Simulation summary

1. amorphous In-Ga-Zn-O (In:Ga:Zn = 1:4:1), Ga atom (bonded to 4 O; 3.96 Å from the defect) at an O vacancy holding one H (charge +1; as H on metal; the missing O was bonded to 2 Ga and 1 Zn; nearest metals Ga at 1.7 Å, Ga at 2.2 Å, Zn at 2.7 Å, Ga at 2.9 Å and Ga at 3.5 Å): r2SCAN meta-GGA (remark: not checked against measurements; a learned potential made the glass; without the cell's charged background, about 0.2 eV higher per unit of positive charge; with the core hole its sign may differ) initial-state ΔBE(Ga 1s) vs. the Ga mean in the defect-free film 0.21 eV, initial-state Ga 1s core-level shift (CLS) from the same atom's binding energy in the pristine structure -0.09 eV
2. amorphous In-Ga-O with In:Ga = 1:5, Ga atom (bonded to 4 O; 3.48 Å from the defect) at an O vacancy (charge +2; the missing O was bonded to 3 Ga; nearest metals Ga at 1.8 Å, Ga at 2.0 Å, Ga at 2.3 Å, Ga at 2.5 Å and Ga at 3.2 Å): r2SCAN meta-GGA (remark: not checked against measurements; a learned potential made the glass; includes a lasting rearrangement of the glass; without the cell's charged background, about 0.2 eV higher per unit of positive charge; with the core hole its sign may differ) initial-state ΔBE(Ga 1s) vs. the Ga mean in the defect-free film 0.06 eV, initial-state Ga 1s core-level shift (CLS) from the same atom's binding energy in the pristine structure 0.13 eV